Simulation summary

| formula | theory | remark | 0 K thermochemical threshold energy [eV] |
|---|---|---|---|
| gas-phase dissociative electron attachment e⁻ + VO(OMe)3 → V(OMe)3⁻ + O | ωB97M-V//ωB97X-D3(BJ) | not checked against measurements | 5.00 |
| the gas-phase ion-pair formation e⁻ + GaFI → GaF⁺ + I⁻ + e⁻ | ωB97M-V//ωB97X-D3(BJ) | not checked against measurements | 8.30 |